Computed values

PBEsol at r2SCAN's lattice run on zinc-blende GaAs in F-43m, B on Ga's site next to Cu on Ga's site, charge -1, Cs symmetry, local vibrational mode: the 2nd highest of 3 finished: harmonic vibrational frequency (64-site supercell, single k-point) = 490 cm⁻¹
r2SCAN+rVV10 run on pristine Ir(111) slab, band of the Ir-O stretch of O bonded to Ir and Mo (2 modes per cell) at the reacting site after the step MoO2Cl2 → MoO2Cl* + Cl*, in-plane cell area of 1.0 nm² (remark: such values missed their lab check in r2SCAN+rVV10; the product may have lower forms) finished: intensity-weighted mean harmonic frequency = 368 cm⁻¹
rev-vdW-DF2 run on amorphous SiO2 with 4.1 OH per nm², band of the torsion of CH3 bonded to C (one mode per cell) at the reacting site after the step O-H* + SiMe3(NEt2) → O-SiMe2(NEt2)* + CH4, 1.5 nm² cell (remark: such values missed their lab check in r2SCAN+rVV10; one small patch, and a learned potential made the glass; the product may have lower forms; less sure, as it couples to atoms that were held) finished: ν̃_harm = 277 cm⁻¹
rev-vdW-DF2 run on pristine Mo(110) slab, band of the symmetric stretch of H bonded to Mo and Si (mixed with the antisymmetric stretch of H bonded to Mo and Si; 2 modes per cell) at the reacting site after the step SiH3(NiPr2) → SiH3* + NiPr2*, in-plane cell area of 1.1 nm² (remark: such values missed their lab check in r2SCAN+rVV10; the product may have lower forms) finished: intensity-weighted mean harmonic frequency = 1482 cm⁻¹
rev-vdW-DF2 run on β-Si3N4(0001) functionalized with NH2 at 6.0/nm² and NH at 6.0/nm², band of the antisymmetric Si-N stretch of N bonded to Hf and two Si (one mode per cell) at the reacting site before the step N-HfCl3* + N2H4 → N-HfCl2(NHNH2)* + HCl (earlier: HfCl4 binds at N-H and loses Cl as HCl), in-plane cell area of 1.5 nm² (remark: such values missed their lab check in r2SCAN+rVV10) finished: ν̃_harm = 1015 cm⁻¹
r²SCAN run on 2H-WSe2, (H_i–Cl_Se) defect complex, 2H polytype, at the measured lattice, charge 0, Cs symmetry, local vibrational mode: the 3rd highest of 3, a bend or wag of H across its bonds to W and Cl finished: ν_harm = 657 cm⁻¹, wavenumber ν̃ in the harmonic approximation for ²H on the defect's H site = 475 cm⁻¹
GGA-PBEsol run on pristine Rh(111) slab, band of the skeletal bend at C bonded to Ni, O and Rh (mixed with the skeletal bend at Ni bonded to three C and three Rh; skeletal bend at Rh bonded to C, Ni and 9 Rh; the higher in wavenumber of 2 such; 3 modes per cell) at the reacting site after the step Ni(CO)4 → Ni(CO)3* + CO*, in-plane cell area of 1.0 nm² (remark: such values missed their lab check in r2SCAN+rVV10; the product may have lower forms) finished: intensity-weighted mean harmonic frequency = 399 cm⁻¹
rev-vdW-DF2 run on hydroxyl-covered (0001) face of alpha-Al2O3 with 15.3 bridged OH groups/nm², band of the Mo-Cl stretch of Cl bonded to Mo (mixed with the skeletal bend at Mo bonded to three Cl and two O; the higher in wavenumber of 2 such; 2 modes per cell) at the reacting site after the step O-MoCl4* + H2O → O-MoCl3(OH)* + HCl (earlier: MoCl5 binds at O-H and loses Cl as HCl), in-plane cell area of 1.4 nm² (remark: such values missed their lab check in r2SCAN+rVV10; the product may have lower forms; less sure, as it couples to atoms that were held) finished: intensity-weighted mean harmonic frequency = 375 cm⁻¹
GGA-PBEsol run on amorphous InGaZnO4 with 6.9 OH per nm², band of the bend of OH bonded to Ga (the higher in wavenumber of 2 such; one mode per cell) at the reacting site before the step O-GaMe2* + H2O → O-GaMe(OH)* + CH4 (earlier: GaMe3 binds at O-H and loses Me as CH4), 1.2 nm² cell (remark: such values missed their lab check in r2SCAN+rVV10; one small patch, and a learned potential made the glass; noisy force constants) finished: ν̃_harm = 1012 cm⁻¹
rev-vdW-DF2 run on (0001)-oriented hexagonal La2O3 with a hydroxylated surface (OH coverage: 10.0 nm⁻²), band of the O-H stretch of weakly hydrogen-bonded OH bonded to three La (the higher in wavenumber of 2 such; one mode per cell) at the reacting site after the step O-HfCl3* + H2O → O-HfCl2(OH)* + HCl (earlier: HfCl4 binds at O-H and loses Cl as HCl), in-plane cell area of 1.2 nm² (remark: such values missed their lab check in r2SCAN+rVV10; one of several forms of this termination; the product may have lower forms) finished: ν̃_harm = 3606 cm⁻¹
HSE06 at r2SCAN's lattice run on rutile SnO2, (N_O–In_Sn) defect complex, charge +4, C1 symmetry, local vibrational mode: the highest of 4, mainly a stretch of O-N (remark: its lab check passed, but had no case like this) finished: ν_harm = 1383 cm⁻¹
r2SCAN+rVV10 run on bare Ru(0001), band of the twist of CH2 bonded to C and three Ru (one mode per cell) at the reacting site before the step ZnEt* → Zn* + Et* (earlier: ZnEt2 dissociates at its bond to Et), 1.0 nm² cell (remark: such values missed their lab check in r2SCAN+rVV10) finished: ν̃_harm = 1356 cm⁻¹, harmonic wavenumber ν̃ of the deuterated analogue (D instead of H) = 1002 cm⁻¹
r2SCAN+rVV10 run on hydroxylated monoclinic HfO2(-111), with 2.3 terminal OH and 2.3 bridging OH per nm², band of the antisymmetric C-H stretch of CH3 bonded to Al and Hf (one mode per cell) at the reacting site after the step O-H* + AlMe3 → O-AlMe2* + CH4, 1.3 nm² cell (remark: such values missed their lab check in r2SCAN+rVV10; the product may have lower forms) finished: ν̃_harm = 3095 cm⁻¹, anharmonic wavenumber estimated from a Morse potential = 2966 cm⁻¹, harmonic wavenumber ν̃ of the deuterated analogue (D instead of H) = 2284 cm⁻¹
PBEsol at r2SCAN's lattice run on zinc-blende InP, P_i, charge +3, Td symmetry, local vibrational mode: the 2nd highest of 2 found about its light atoms, mostly of atoms other than the defect's P, in a phonon gap (remark: its lab check passed, but had no case like this; further local modes may be missing; may depend on the cell's size and k-points) finished: ν_harm = 240 cm⁻¹
GGA-PBEsol run on pristine W(110) slab, band of the bend of CH bonded to two C and two W (mixed with the bend of CH bonded to two C and three W; the 4th highest in wavenumber of 5 such; one mode per cell) at the reacting site after the step RuCp2 → Ru(C5H5)* + C5H5*, in-plane cell area of 1.1 nm² (remark: such values missed their lab check in r2SCAN+rVV10; the product may have lower forms) finished: ν̃_harm = 788 cm⁻¹
r2SCAN+rVV10 run on pristine Cu(111) slab, band of the symmetric Cu-O stretch of O bonded to three Cu and Ru (2 modes per cell) at the reacting site after the step RuO4 → RuO3* + O*, in-plane cell area of 0.9 nm² (remark: such values missed their lab check in r2SCAN+rVV10; the product may have lower forms) finished: intensity-weighted mean harmonic frequency = 373 cm⁻¹
r2SCAN+rVV10 run on zinc-blende ZnS(110), with one H2S for each top Zn, a third of them split into SH and H, band of the bend of SH bonded to Zn (one mode per cell) at the reacting site before the step S-H* + MoO2Cl2 → S-MoO2Cl* + HCl, 1.2 nm² cell finished: ν̃_harm = 575 cm⁻¹, harmonic wavenumber ν̃ of the deuterated analogue (D instead of H) = 417 cm⁻¹
rev-vdW-DF2 run on clean 2×1-reconstructed Si(001) surface, band of the rock of SnH2 bonded to Ge (mixed with the torsion of SnH2 bonded to Ge; one mode per cell) at the reacting site after the step SnH4(g) → SnH3* + H* (at neighbouring atoms of two dimers in one row (bare Si and bare Ge)), in-plane cell area of 2.4 nm² (remark: the product may have lower forms) finished: ν̃_harm = 366 cm⁻¹
RPBE run on diamond-cubic Ge in Fd-3m, B on Ge's site next to interstitial F, at the measured lattice, charge 0, Cs symmetry, local vibrational mode: the highest of 4, mainly a stretch of F-B finished: harmonic vibrational frequency (64-site supercell, single k-point) = 718 cm⁻¹
RPBE at r2SCAN's lattice run on zinc-blende SiGe, (V_Si–B_Ge) defect complex, an ordered alloy, charge -1, C3v symmetry, local vibrational mode: the highest of 3, 2-fold degenerate (remark: the ground state's spin is unsure; another spin is lower in r2SCAN) finished: harmonic vibrational frequency (64-site supercell, single k-point) = 693 cm⁻¹
RPBE at r2SCAN's lattice run on cubic Sc2O3, (H_i–Mg_Sc) defect complex, charge 0, C1 symmetry, local vibrational mode: the 2nd highest of 3, a bend or wag of H across its bond to O finished: ν_harm = 1184 cm⁻¹
PBEsol at r2SCAN's lattice run on 2H-AlN, N_i, charge +3, Cs symmetry, local vibrational mode: the only one, mainly a stretch of N-N finished: ν_harm = 2016 cm⁻¹
RPBE at r2SCAN's lattice run on wurtzite GaN in P63mc, B on Ga's site next to Mn on Ga's site, charge +1, C1 symmetry, local vibrational mode: the 3rd highest of 10 (remark: may lie within the host's longitudinal optical band) finished: ν_harm = 747 cm⁻¹
r2SCAN+rVV10 run on Si0.25Ge0.75(001)-(2×1) with all other surface sites capped by H, band of the antisymmetric B-H stretch of BH2 bonded to two Si (one mode per cell) at the reacting site after the step B2H6(g) → BH3* + BH3(g) (at the two atoms of one dimer (bare Si and bare Si)), in-plane cell area of 2.5 nm² (remark: the product may have lower forms) finished: ν̃_harm = 2598 cm⁻¹, anharmonic wavenumber estimated from a Morse potential = 2495 cm⁻¹, harmonic wavenumber ν̃ of the deuterated analogue (D instead of H) = 1943 cm⁻¹
GGA-PBEsol run on 4H-SiC(0001), with one OH on each top Si atom, band of the torsion of OH bonded to Si (mixed with the bend of OH bonded to Hf and Si; one mode per cell) at the reacting site after the step O-H* + HfCl4 → O-HfCl3* + HCl, 1.0 nm² cell (remark: an idealized termination; the product may have lower forms) finished: ν̃_harm = 695 cm⁻¹
r2SCAN+rVV10 run on bare (100) facet of MgO, band of the rock of CH3 bonded to Si (the highest in wavenumber of 3 such; 2 modes per cell) at the reacting site after the step SiMe3(NMe2) → SiMe3* + NMe2*, in-plane cell area of 1.4 nm² (remark: such values missed their lab check in r2SCAN+rVV10; the product may have lower forms) finished: intensity-weighted mean harmonic frequency = 851 cm⁻¹, harmonic wavenumber ν̃ of the deuterated analogue (D instead of H) = 756 cm⁻¹